Simulation summary

Y4Rh3Pt9 in Pm-3n
functional: r2SCAN
density: 14.84 g/cm³
energy above competing phases: 22 meV/atom
cohesive energy: 6.17 eV/atom
states at Fermi level: 0.94 per eV per atom

In4P3N9 in P21
functional: HSE06
magnetic moment: 0.00 μB/atom

V2SiO4 in Pnma, #62, neutral vacant silicon site, Si-rich limit
functional: r2SCAN
formation energy: 1.81 eV

Tb15PdP14 in I4/m, #87
functional: r2SCAN
formation energy: -1.79 eV/atom